Calculated properties

formula & case & theory & remark & result \\
\hline
amorphous HfO2 with 6.7 OH per nm² & reaction O-[C4H12NSi]* + Hf(MeCp)2Me2 → O-Hf(MeCp)2Me* + [C4H12NSi]Me (Hf(MeCp)2Me2 = dimethylbis(methylcyclopentadienyl)hafnium) at a full inhibitor layer of bis(dimethylamino)dimethylsilane (bound by SiMe2(NMe2)2 + H* → SiC4H12N* + C2H7N; 1.7 per nm²), less one molecule per cell,, 1.19 nm² cell, gas at 10 Pa & transition-state theory on ωB97M-V//r²SCAN+rVV10 & not checked against measurements; an unconfirmed saddle; one patch of a glass that a learned potential made; other bonds change too; with estimated vibrations & log10 of the net rate per site in s⁻¹ at 150 °C, ignoring competing reactions -23.2; log10 of the net rate per site in s⁻¹ at 250 °C, ignoring competing reactions -18.0; log10 of the net rate per site in s⁻¹ at 350 °C, ignoring competing reactions -15.6 \\
solid Cu(C4H2Cl6N3)2 (C4H2Cl6N3 has SMILES N=C(N=C([NH-])C(Cl)(Cl)Cl)C(Cl)(Cl)Cl) & molecular crystal, space group P-1, Z = 1 in the primitive cell & rev-vdW-DF2 & - & calculated density 2.074 g/cm^3; wavenumber of the softest optical mode at Γ 22 cm^-1 \\